First-principles data

We ran rev-vdW-DF2//r2SCAN+rVV10 on the reaction MoOF4 → MoOF3* + F* at a full inhibitor layer of butanethiol (bound by BuSH → C4H9S* + ½ H2; 5.9 per nm²), less one molecule per cell, on bare Mo(110) (1.54 nm² cell) (remark: not checked against measurements; the inhibitors move aside, over an unknown barrier; the top may be a constrained point on the way into the layer) and found that its transition-state energy referenced to the reactants at infinite separation is -0.76 eV. We ran r2SCAN ΔSCF on r2SCAN+rVV10 geometries on a C atom (in C8H20HfO4; bonded to 2 H, O and C; C-O 1.41 Å, C-C 1.52 Å; one of 3 alike) of reacted Hf(OEt)4 (split into C6H15HfO3 (on O) and C2H5O (on Si)) on a-SiO2 with OH coverage of 4.1 nm⁻² (adsorbate coverage of 0.34 per nm²) (remark: its lab check passed, but had no case like this; one small patch, and a learned potential made the glass; the surface is metastable, as it has a lower form; other products may be lower) and found that its C 1s binding energy (referenced to the vacuum level of the adsorbate-free surface, calibrated to one measured line) is 291.37 eV. We ran PBEsol ΔSCF on r2SCAN+rVV10 geometries on a Si atom (in Cl5Si2; bonded to 3 Cl and Si) of reacted Si2Cl6 (split into Cl5Si2 (on O) and Cl (on Ga)) on a-InGaZnO4 with OH coverage of 6.9 nm⁻² (adsorbate coverage of 0.86 per nm²) (remark: not checked against measurements; one small patch, and a learned potential made the glass; the surface is metastable, as it has a lower form; other products may be lower) and found that its Si 2p3/2 BE shift (reference: Si attached to Si and 3 Cl in Si2Cl6 vapor) is -1.40 eV. When a substitutional Sc dopant in Si (net magnetization 1 μB (q = 0), 0 μB (q = -1)) is calculated with hybrid DFT (HSE06) (remark: other motions may carry the capture; from an extrapolated curve; such barriers missed their lab check, and real ones can be far lower), the Marcus barrier height for electron trapping at the defect with charge 0 is 0.33 eV. We ran DD-r2SCAN on Nb on Hf's site next to a vacancy of O in monoclinic HfO2 in P21/c (on the O site with 3 Hf neighbours at a mean 2.08 Å, net spin 0 μB at charge +3 and 1 μB at charge +2) (remark: the pair isn't bound at some charges; such values missed their lab check) and found that its vertical emission energy for radiative electron capture at charge state +3 is 1.98 eV and its vertical defect-to-conduction-band transition energy, initial charge +2 is 4.27 eV. We ran RPBE//rev-vdW-DF2 on an adlayer of CH on Si-terminated tetragonal MoSi2(112) (1.24 nm² cell) (remark: not checked against measurements; the surface itself rearranges; at best metastable in rev-vdW-DF2) and found that its mean energy of formation per adsorbate from CH4(g) and H2(g) at 11.3 per nm² is 1.88 eV. We ran rev-vdW-DF2 on Ru(CH2C(CH)CH2)(C6H6) adsorbed on Ru(0001) and found that its minimum Ru(ads)-Ru(surf) bond distance is 2.61 Å, its closest C(ads)–Ru(surf) contact is 2.07 Å, its maximum Ru-C bond length within the adsorbate is 2.29 Å, its r_max(C–C), adsorbate-internal bonds is 1.48 Å and its C–H bond distance in the adsorbate is 1.14 Å. When Ge on Si's site next to interstitial H in β-Si3N4 in P63/m (charge +1, C1 symmetry, atom: the defect's H, with 1 N as neighbours) is calculated with DFT (r2SCAN), the H...N separation to the closest acceptor toward which the N-H bond is directed is 1.63 Å, the donor–acceptor distance d(N···N) for the closest acceptor faced by N–H is 2.7 Å and the donor–hydrogen–acceptor angle for N–H and the nearest acceptor it faces (N) is 180 °.